Simulation summary

crystal; space group; functional; theoretical density [g/cm³]; average nearest-neighbor distance [angstrom]; unit-cell edge length a [angstrom]; length of lattice vector b [angstrom]; lattice parameter c [angstrom]; average distance from W to its 6 nearest neighbors [angstrom]
W2Mo2ZrHf; Imm2; GGA-PBE; 12.47; 2.840; 5.359; 5.412; 7.613; 2.697